First-principles data

[r2SCAN+rVV10] Ga4ZnCo2Ge (0 1 0) surface [P2], no spin: surface energy γ = 1.39 J/m²
[DFT-r2SCAN] TcIn23Sc7MgS48 (0001) surface [R3]: surface energy γ = 0.29 J/m²
[DFT-r2SCAN] Mg5Nb4O15 [P1], (013) surface: surface energy γ = 1.10 J/m²
[DFT-r2SCAN] CaAcGe3 [Cmcm], (150) surface: surface energy γ = 0.71 J/m²
[DFT-r2SCAN] Zn3ScAs3 (10-10) surface [P63mc]: surface energy γ = 0.49 J/m²
[DFT-r2SCAN] Na3Ge5TaO14 (11-21) surface [P321] (remark: may be polar): surface energy γ = 1.05 J/m²
[DFT-r2SCAN] NiCa2Si3 (11-21) surface [P6/mmm], no spin: surface energy γ = 1.18 J/m²
[r2SCAN+D4] Sc4Se3SCl4 (0 0 1) surface [Cmm2]: surface energy γ = 0.10 J/m²
[r2SCAN+U] TiVO5H (0 0 1) surface [P21/c]: surface energy γ = 0.65 J/m²
[DFT-r2SCAN] Zn4CuBa4Cs2Ge4Si25 (0 1 0) surface [P1]: surface energy γ = 0.84 J/m²
[r2SCAN+rVV10] As4Se3S3 (2 0 -1) surface [Cm]: surface energy γ = 0.31 J/m²
[DFT-r2SCAN] RhYGeO5 (1 0 0) surface [Pbam]: surface energy γ = 1.69 J/m²
[DFT-r2SCAN] BaNb2O6 [Pbam], (010) surface: surface energy γ = 0.76 J/m²
[DFT-r2SCAN] SnCs2Te3 (1 0 1) surface [P-1] (remark: perhaps lowered by a distortion): surface energy γ = 0.09 J/m²
[DFT-r2SCAN] Nb2GaC MAX phase [P63/mmc], (10-11) surface: surface energy γ = 2.25 J/m²
[DFT-r2SCAN] AlRe3Lu2 (0001) surface [P63/mmc]: surface energy γ = 2.02 J/m²